Calculated properties

[DFT-PBEsol] F at the coincidence interface of Mo(110) with O-terminated α-quartz SiO2(0001), one solute atom per 1.19 nm², matched at 17:6 surface cells, rotated by 4.7°, SiO2 strained by -0.9% and -4.3% (remark: the same calculation in r2SCAN missed its lab check; an idealized interface, with no sites tried inside the SiO2; the partner has distorted; the conductor would break within itself first; the fracture surfaces are metastable; the bare oxygen-rich face may have a lower form): Δ(2γ_int) per solute atom in the Rice-Wang model, solute on the Mo fracture surface (negative = embrittling) = -1.15 eV